Simulation summary

PBEsol gives WTi2SiC4 in P3m1, #156 a volume of 12 Å³/atom.